Computed values

an independent-particle absorption spectrum (r²SCAN, shifted to HSE06's gap) run on rhombohedral perovskite AlLaO3 finished: α(589 nm) = 0.00 per μm, optical anisotropy Δn (589 nm) = 0.012, calculated optical absorption edge minus bandgap = 0.50 eV
r2SCAN run on Ti9Sr7P4O16 (P4/mmm) finished: current spin polarisation (positive for majority spin) = 0.0 %
r2SCAN run on CaSiH (Cmcm) finished: phonon-limited resistivity at 300 K along the most conductive direction (r2SCAN) = 16.40 μΩ cm, resistivity anisotropy ρ_max/ρ_min (r2SCAN) = 3.62, phonon-limited electrical resistivity at 77 K from the Ziman formula = 4.66 μΩ cm, phonon-limited temperature coefficient of resistivity α (r2SCAN, 300 K) = 0.387 % per K, Drude mean free time of electrons at 300 K from the r2SCAN functional = 8.9 fs, r2SCAN plasma frequency = 4.21 eV
r²SCAN+rVV10 with independent particles and HSE06's gap run on ScAlCO (R-3m) finished: high-frequency dielectric constant ε∞ in the independent-particle approximation = 6.89, difference in optical absorption threshold between polarizations = 0.04 eV, α(589 nm) = 0.00 per μm
derived from VASP (r²SCAN) and from harmonic phonons (PBEsol) run on CoCuSmCaO6 (R3) finished: harmonic volumetric lattice heat capacity CV/V at 298 K (PBEsol) = 3.20 MJ/(m³·K)
HSE06 run on Zr2Sc3Cs3S10 (Cm) finished: calculated band gap = 2.5 eV
r²SCAN+rVV10 run on HfGeSb2Te6 (Cm) finished: ρ = 6.50 g/cm³, energy above the lowest-energy combination of other phases = 29 meV atom⁻¹, cohesive energy of the solid = 3.48 eV per atom
r2SCAN run on Ti2Sr2O5 (P4/mmm) finished: net magnetic moment μ = 0.0 μ_B/atom
PBEsol run on Ir2Mg2Ba (P4/mmm) finished: calculated band gap = 0.0 eV
PBEsol run on TlAuRa2 (Pmma) finished: ρ = 9.41 g/cm³, Fermi-level density of states = 0.62 per eV per atom
isotropic Eliashberg theory in PBEsol run on Pt2CaNaP2 (Imm2) finished: superconducting critical temperature Tc from the isotropic Eliashberg equations = 5.1 K
LDA run on TaSeS (P63mc) finished: E_form = -1.0 eV per atom
HSE06 run on ZnCaSi (F-43m) finished: calculated band gap = 1.1 eV
anisotropic Eliashberg theory in PBEsol run on TlMg2 (P-62m) finished: anisotropic Eliashberg Tc = 0.7 K
Boltzmann equation in PET-OMat (on a structure that the potential relaxed and DFT didn't) run on ZnAcAsO (P4/nmm), temperature: 300 finished: orientationally averaged κph at T = 300 K from the BTE with MLIP force constants = 4.70 W/mK, BTE-calculated κ_latt in the direction of easiest heat flow at 300 K (ML interatomic potential) = 6.30 W/mK, min. principal κL (300 K, BTE, MLIP) = 1.50 W/mK, ratio of maximum to minimum directional lattice thermal conductivity at 300 K from the Boltzmann transport equation with a machine learning interatomic potential = 4.07, directionally averaged lattice thermal conductivity κL of the isotopically pure crystal at 300 K from the phonon BTE with an ML potential = 4.70 W/mK, phonon ⟨Γ/ω⟩ at 300 K (MLIP, BTE) = 2.1 %
PBEsol, at 300 K with vibrations run on V2MoP (P42/mmc) finished: finite-temperature volume V at 300 K (DFT-PBEsol, vibrations included) = 12.79 Å^3/atom
HSE06 run on ZrCdRbF7 (Cmcm) finished: calculated band gap = 7.5 eV
vdW-DF-cx run on ordered AgBr0.5Cl0.5 (Amm2) finished: calculated direct gap Eg^dir = 0.90 eV
HSE06 run on Hf7O10F8 (Pc) finished: E_form = -3.7 eV per atom
r²SCAN+rVV10 run on YCsTe2 (P3m1) (remark: or more) finished: mh* along the heaviest direction = 50 mₑ
r2SCAN run on Sm2Ti2O7 (Fd-3m) finished: average volume per atom = 12 Å^3/atom
r²SCAN+rVV10 run on ZrGeTe (P4/nmm) finished: exfoliation energy = 28.8 meV/Å²
r2SCAN run on Ni2P3S (P-1) finished: ρ = 4.40 g/cm³, cohesive energy of the solid = 4.15 eV per atom
r²SCAN+rVV10 run on Pa2GaSb3 (P-4m2) finished: average volume per atom = 26 Å^3/atom